TiO2 (rutile phase, 8-f.u. supercell, 5 Ti replaced with Sn), 1 SQS cell, stress = 0 | DFT (LDA) (remark: not checked against measurements) | energy above the phase-separated mixture of 0.375 rutile TiO2 and 0.625 rutile SnO2 88.2 meV per formula unit